DFT results

With OFR2, we obtain for Mg5CoNi2O8 (P4/mmm) (remark: not the ground state) a magnetization M of 0.38 μB/atom.
Calculations on FeCoAl2 (P4/mmm) with r2SCAN (remark: doubtful) yield a magnetization M of 0.17 μB/atom.
With PBEsol, we obtain for chalcopyrite CuBSe2 (I-42d) (-4.5% biaxial strain in the (001) plane, other dimensions held) a strong optical absorption onset E_onset at 10 μm⁻¹ of 2.644 eV, a reflectance at 589 nm of 33.56 %, a refractive index n (λ = 589 nm) of 3.754, a k at 589 nm of 0.043, a refractive index n (λ = 193 nm) of 2.632 and a k at 193 nm of 1.597.
With HSE03, we obtain for Hf4MoS8Te2 (P3m1) a calculated E_gap of 0.00 eV.